DFT results

When Co7Ge (space group Im-3m) (compare: mixture) is calculated with LDA against the same mixture, the LDA energy relative to the mixture of competing phases is 125 meV per atom.
We ran LDA against the same mixture on Cd3K8Li8S11 (space group I-4m2) (compare: mixture) and found that its LDA energy relative to the mixture of competing phases is 36 meV per atom.
When KNi4Sb2 (space group R-3m) (compare: mixture) is calculated with LDA against the same mixture, the LDA energy relative to the mixture of competing phases is -30 meV per atom.
We ran LDA against the same mixture on Cs2Mn3Te4 (space group Ibam) (compare: mixture) and found that its LDA energy relative to the mixture of competing phases is -61 meV per atom.
We ran LDA against the same mixture on TmPd2Sb (space group Fm-3m) (compare: mixture) and found that its LDA energy relative to the mixture of competing phases is 91 meV per atom.
We ran LDA against the same mixture on CrO6Rb3Sc2 (space group C2/m) (compare: mixture) and found that its LDA energy relative to the mixture of competing phases is 31 meV per atom.
We ran LDA against the same mixture on Ca2F4Sb (space group P-3m1) (compare: mixture) and found that its LDA energy relative to the mixture of competing phases is 57 meV per atom.
When Be2H6Mg (space group Ibam) (compare: mixture) is calculated with LDA against the same mixture, the LDA energy relative to the mixture of competing phases is 28 meV per atom.
When Ti2O3F2 (space group Cmmm) (compare: mixture) is calculated with LDA against the same mixture, the LDA energy relative to the mixture of competing phases is 19 meV per atom.
When In2Sn7 (space group R-3m) (compare: mixture) is calculated with LDA against the same mixture, the LDA energy relative to the mixture of competing phases is -1 meV per atom.
When DyLi3S3 (space group Pm) (compare: mixture) is calculated with LDA against the same mixture relaxed again, the LDA energy relative to the mixture of competing phases is 47 meV per atom.
When Na6O8Si2 (space group P1) (compare: mixture) is calculated with LDA against the same mixture, the LDA energy relative to the mixture of competing phases is 73 meV per atom.
When CaGe3NiTm (space group Cmmm) (compare: mixture) is calculated with LDA against the same mixture, the LDA energy relative to the mixture of competing phases is 60 meV per atom.
When Ba3Ho2O6 (space group R-3c) (compare: mixture) is calculated with LDA against the same mixture, the LDA energy relative to the mixture of competing phases is 18 meV per atom.
When Ge3Lu2Ni (space group P6/mmm) (compare: mixture) is calculated with LDA against the same mixture, the LDA energy relative to the mixture of competing phases is 67 meV per atom.
We ran LDA against the same mixture on ZnB2O4 (zinc metaborate) (space group I-4) (compare: mixture) and found that its LDA energy relative to the mixture of competing phases is 20 meV per atom.
We ran LDA against the same mixture on AlPt2Y (space group P63/mmc) (compare: mixture) and found that its LDA energy relative to the mixture of competing phases is 15 meV per atom.
When LiO3 (lithium ozonide) (space group Imm2) (compare: mixture) is calculated with LDA against the same mixture, the LDA energy relative to the mixture of competing phases is 49 meV per atom.
We ran LDA against the same mixture on Fe2Li4O9Ti2 (space group Cmmm) (compare: mixture) and found that its LDA energy relative to the mixture of competing phases is 81 meV per atom.
When Au3La3Sb4 (space group I-43d) (compare: mixture) is calculated with LDA against the same mixture, the LDA energy relative to the mixture of competing phases is -73 meV per atom.
When Ni8O17Rb9 (space group Imm2) (compare: mixture) is calculated with LDA against the same mixture, the LDA energy relative to the mixture of competing phases is 61 meV per atom.
We ran LDA against the same mixture on B2Co2Sc (space group I4/mmm) (compare: mixture) and found that its LDA energy relative to the mixture of competing phases is -13 meV per atom.
When AsNiO6Sc (space group P312) (compare: mixture) is calculated with LDA against the same mixture, the LDA energy relative to the mixture of competing phases is -166 meV per atom.
We ran LDA against the same mixture on HfHgO3 (space group R-3c) (compare: mixture) and found that its LDA energy relative to the mixture of competing phases is 89 meV per atom.
We ran LDA against the same mixture on BaGe4Pd4 (space group I422) (compare: mixture) and found that its LDA energy relative to the mixture of competing phases is 42 meV per atom.
When CuNiO(PO4) (space group C2/m) (compare: mixture) is calculated with LDA against the same mixture, the LDA energy relative to the mixture of competing phases is 16 meV per atom.
We ran LDA against the same mixture on O4RbScSi (space group I-4) (compare: mixture) and found that its LDA energy relative to the mixture of competing phases is 75 meV per atom.
When F4Li3O2P (space group Ama2) (compare: mixture) is calculated with LDA against the same mixture, the LDA energy relative to the mixture of competing phases is 85 meV per atom.
We ran LDA against the same mixture on AuPr5Pt3 (space group P63/mcm) (compare: mixture) and found that its LDA energy relative to the mixture of competing phases is 146 meV per atom.
When BrO4WY (space group P-1) (compare: mixture) is calculated with LDA against the same mixture, the LDA energy relative to the mixture of competing phases is 12 meV per atom.
When Cu2IrO3 (space group C2/m) (compare: mixture) is calculated with LDA against the same mixture, the LDA energy relative to the mixture of competing phases is 126 meV per atom.
We ran LDA against the same mixture on Ni5Sb3Sr (space group Cmcm) (compare: mixture) and found that its LDA energy relative to the mixture of competing phases is -20 meV per atom.